Computed values

HSE run on monoclinic Ag1 As2 Na5 S8 (space group Pm) finished: onset of strong absorption (10 per μm) = 3.603 eV, reflectance at 589 nm = 12.61 %, refractive index at 589 nm = 2.101, refractive index at 193 nm = 2.088, extinction coefficient at 193 nm = 0.891
HSE run on rhombohedral Br6 K1 Re1 (space group R-3), Mn atom occupying a Re lattice site (Mn_{Re}), 1 in 4 (remark: doubtful) finished: net spin moment of the cell = 8 μB, largest spin moment on one atom = 3.602 μB
vdW-DF-cx run on monoclinic ordered PtTe0.375Se0.625 (space group Cm) finished: computed band gap = 0.00 eV
TM run on orthorhombic ordered Sn0.625Ge0.375O (space group Pmm2) (remark: doubtful: the gap is so narrow that the bands may be inverted) finished: mean electron effective mass = 0.23 m_e
GGA-PBEsol run on rhombohedral ordered Sn0.1875Si0.3125Ge0.5 (space group R3m), P atom occupying a Ge lattice site (P_{Ge}) (site 4 of 8), 4.17% P finished: density of states within about 0.4 eV of the Fermi level = 0.161 states/eV per atom
r²SCAN run on tetragonal Fe1 Mn4 Ti5 (101) (space group P4/mmm), 11.5 Å film (remark: doubtful) finished: density of states within about 0.2 eV of the Fermi level = 0.783 states/eV per atom, spin polarisation near the Fermi level = -53.16 %, largest spin moment on one atom = 4.056 μB
HSE run on tetragonal Bi1 Pd6 Zr1 (space group P4/mmm), Cd atom occupying a Bi lattice site (Cd_{Bi}), 1 in 4 finished: substitution energy = -0.99 eV
GGA-PBEsol run on rhombohedral Al1 La1 O6 Sc1 Y1 (space group R3) finished: formation energy = -3.40 eV/atom
HSE run on Ge2Si5C (space group Amm2), neutral O interstitial, 32-atom cell finished: density of states within about 0.4 eV of the Fermi level = 0.028 states/eV per atom
HSE run on Li2CaGe (space group Fm-3m) (remark: doubtful: it includes the strain energy of another functional's geometry) finished: formation energy = -0.46 eV/atom
vdW-DF2 run on tetragonal Hf1 Pt9 Zn2 (space group P4/mmm), Pd atom occupying a Pt lattice site (Pd_{Pt}) (site 3 of 4), 1 in 18 finished: density of states within about 0.4 eV of the Fermi level = 0.832 states/eV per atom
PET-OMAD-S (machine-learned potential) run on tetragonal Ag1 Bi1 La2 (space group P4/mmm), neutral native La interstitial (La_{i}), 32-atom cell, from the pure elements finished: formation energy = 1.52 eV
GGA-PBEsol run on DyAu2In (space group Fm-3m), Lu substituting for Dy, 1 in 8 (remark: doubtful: the run may have ended in a false, metastable or unconverged electronic or spin state) finished: substitution energy = 0.30 eV
SG4 run on monoclinic Ba2 Mg1 O3 (space group C2/c) finished: computed smallest direct gap = 3.618 eV
r²SCAN run on hexagonal Fe1 Ga3 Mg2 (space group P63/mmc) (remark: doubtful; without LO-TO splitting) finished: highest zone-center phonon frequency = 294 cm-1
HSE run on tetragonal Mo1 Zr5 (110) (space group P4/mmm), 9.3 Å film finished: work function = 4.00 eV
HSE run on orthorhombic Pb4 S4 Se1 Sn1 (010) (space group Imm2), 5.9 Å film finished: mean distance to the nearest neighbour = 2.659 Å, distance between the film's outermost nuclei = 3.394 Å, shortest distance between two atoms = 2.551 Å
GGA-PBEsol run on tetragonal Cu1 Mo4 Nb5 (101) (space group P4/mmm), 9.4 Å film finished: density of states within about 0.2 eV of the Fermi level = 1.079 states/eV per atom
B3LYP+SOC run on monoclinic Al1 As1 Ga5 Sb5 (space group Pm) finished: computed widest gap near the Fermi level = 0.675 eV, computed gap between filled and empty levels = 0.675 eV
HSE run on Cu5Zn2Al (space group I4/mmm), (100) surface, 3.7 Å film (remark: doubtful) finished: work function = 4.21 eV
HISS+SOC run on CsBr2 (space group I4/mmm), (110) surface, 13.8 Å film finished: computed band gap = 3.52 eV
optB88-vdW run on monoclinic Nb4 Pd3 Pt9 (space group Cm) finished: density of states within about 0.4 eV of the Fermi level = 0.584 states/eV per atom
HSE run on Sr5Sn3 (space group Fmmm), Si substituting for Sn (8-fold site), 1 in 12 (remark: doubtful: it includes the strain energy of another functional's geometry) finished: substitution energy = 1.34 eV
r²SCAN run on In5P4Sb (space group Imm2), (010) surface, 10.6 Å film finished: computed band gap = 0.73 eV
r²SCAN run on Mg4NbRh5 (space group P4/mmm) finished: density of states within about 0.2 eV of the Fermi level = 0.450 states/eV per atom
optB86b-vdW run on hexagonal Ga1 Pt1 Sc1 (space group P-62m) finished: density of states within about 0.4 eV of the Fermi level = 0.585 states/eV per atom
PET-OMat-S (machine-learned potential) run on ScTiNi (space group Pnma), (001) surface, 11.0 Å film finished: surface energy = 1.58 J/m2
r²SCAN run on monoclinic O4 V1 Zr1 (space group P2/c) finished: lattice constant a = 4.859 Å, lattice constant b = 5.153 Å, lattice constant c = 5.020 Å
r²SCAN run on orthorhombic Si5 Sn1 (space group Cmc21), neutral interstitial Li atom (Li_{i}), 36-atom cell finished: density of states within about 0.4 eV of the Fermi level = 0.165 states/eV per atom
GGA-PBEsol run on BaSr3O4 (space group Pm-3m), As substituting for O (next to 6 Sr), 1 in 16 finished: net spin moment of the cell = 1 μB
GGA-PBEsol run on Cr5Ge3C (space group P63/mcm) finished: lattice constant a = 7.003 Å, lattice constant c = 4.908 Å
r²SCAN run on MgHfAgZn (space group F-43m) (remark: doubtful) finished: density of states within about 0.4 eV of the Fermi level = 0.367 states/eV per atom